First-principles data

Within r2SCAN, intermetallic Mg₅Pd₆Pt in Immm is found to have an absorption of a small sphere in water (400 to 700 nm) of 21 μm²/μm³ and an absorption of a small sphere in water (700 to 1350 nm) of 4.8 μm²/μm³.

Within r2SCAN, LiSmGe₂ (lithium samarium germanide) in Pnma is found to have an absorption of a small sphere in water (400 to 700 nm) of 11 μm²/μm³ and an absorption of a small sphere in water (700 to 1350 nm) of 5.2 μm²/μm³.